Computed values

Q: What does DD-PBE0 on HSE06 geometries give for La on Hf's site next to La on Hf's site in monoclinic HfO2 in P21/c (charge -1, spin 1/2, about C1 symmetry, nucleus: Hf with 7 O at 2.06 to 2.20 Å, 2.16 Å from the atom with the most spin) (remark: this charge is never the stable one; the isotropic part lacks core polarization)?
A: The Hf-177 isotropic HFCC is -18.7 MHz and the ¹⁷⁷Hf anisotropic hyperfine parameter b (A∥ = a + 2b) is -0.70 MHz.